Formula, Symmetry, Functional, Result
YZr2, Cmcm, r2SCAN, nearest-neighbour spacing d(Zr–Zr) 3.19 angstrom; Y–Zr nearest-neighbor distance 3.31 angstrom
monoclinic ScAuSi, No. 11, r2SCAN, Au–Si nearest-neighbor distance 2.49 angstrom; Sc–Si nearest-neighbor distance 2.73 angstrom
rhombohedral Na3Li3CdCl8, No. 166, r2SCAN, Li–Cl nearest-neighbor distance 2.62 angstrom; Cd–Cl nearest-neighbor distance 2.63 angstrom; Na–Cl nearest-neighbor distance 2.78 angstrom
monoclinic Ti5Te6Se2, No. 12, r2SCAN+rVV10, Ti–Se nearest-neighbor distance 2.50 angstrom; Ti–Te nearest-neighbor distance 2.73 angstrom
monoclinic BaMgIn, No. 12, r2SCAN, nearest-neighbour spacing d(In–In) 2.95 angstrom; Mg–In nearest-neighbor distance 3.05 angstrom; Ba–Mg nearest-neighbor distance 3.60 angstrom
orthorhombic Na2B29, No. 44, r2SCAN, nearest-neighbour spacing d(B–B) 1.59 angstrom; Na–B nearest-neighbor distance 2.49 angstrom
tetragonal Y2Pt9Sb, No. 123, r2SCAN, nearest-neighbour spacing d(Pt–Pt) 2.84 angstrom; Pt–Sb nearest-neighbor distance 2.84 angstrom; Y–Pt nearest-neighbor distance 2.88 angstrom
orthorhombic SrAu5Ga2, No. 71, r2SCAN, Au–Ga nearest-neighbor distance 2.50 angstrom; Sr–Au nearest-neighbor distance 3.37 angstrom